OCl₂ (space group I4₁/amd), at p = 0.5 GPa; r2SCAN+D3(BJ); cell volume per atom 20.5 Å^3/atom
Ba₂BiNbO₆ (space group C2/m); MGGAC (remark: doubtful); mh* (harmonic average over directions) 0.402 m0
Pt₄NiAg (space group P4/mmm), AFM, alternating (100) planes; BEEF-vdW; density of states within about 0.4 eV of the Fermi energy 1.205 states/eV per atom; highest spin moment of any atom 0.611 μ_B
C₄H₁₂Br₄CuN₂ (space group C2/c), at p = 12 GPa; LDA; cell volume per atom 8.5 Å^3/atom
K₃AsP₂ (space group C2/c), +1.6% uniaxial deformation along [100]; optPBE-vdW; strain energy per atom 0.034 meV atom⁻¹; uniaxial stress (tension positive) 0.086 GPa
ScPtCu2 (space group P4/mmm); AM05 (remark: doubtful: it includes the strain energy of another functional's geometry); formation energy -0.47 eV per atom
Ga4AlBAs6 (space group P3m1), +1% biaxial strain in the (11-20) plane; vdW-DF2; cell volume per atom 24.3 Å^3/atom
HgZr2Mo (space group P4/mmm); revTPSS; formation energy -0.22 eV per atom